Calculated properties

## (100) face of β-ZrF4, ligand transfer F* + Al(C2H5)3 → C2H5* + AlF(C2H5)2, which hands C2H5 to a top Zr atom (originally bonded to 6 F), lateral cell area of 1.54 nm²
r²SCAN+rVV10 results
Bader charge of the reacting Zr atom at the transition state: 2.79 e
Bader charge of the reacting F atom at the transition state: -0.80 e
Bader charge of the reacting Al atom at the transition state: 2.41 e
Bader charge of the reacting C atom at the transition state: -0.66 e